DFT results

Task: estimate the PET-OMat-S (machine-learned potential) result for Cr6 Ir1 Rh1 (Pm-3, cubic) ((001) biaxial strain, ε_∥ = +2%, ε_⊥ = 0).
Answer: strain energy 14.91 meV/atom and ⟨σ_∥⟩ (tension positive) 8.626 GPa

Task: estimate the DFT-PBEsol result for Ba3 O9 Ti2 Zr1 (Amm2, orthorhombic) ((001)-plane biaxial strain: +1%).
Answer: strain energy 2.558 meV/atom and ⟨σ_∥⟩ (tension positive) 3.349 GPa

Q: What does MACE-MPA-0 (machine-learned potential) give for Co2 Fe1 Mn1 Ni4 (Pmm2, orthorhombic) ((001)-plane biaxial strain: -1.5%)?
A: The strain energy is 4.231 meV/atom and the ⟨σ_∥⟩ (tension positive) is -4.140 GPa.

Task: estimate the SevenNet-l3i5 (machine-learned potential) result for Pb3P2Se6 (P-3) (+2% uniaxial strain along [1-100], other dimensions held).
Answer: strain energy 1.506 meV/atom and uniaxial stress (tension positive) 0.806 GPa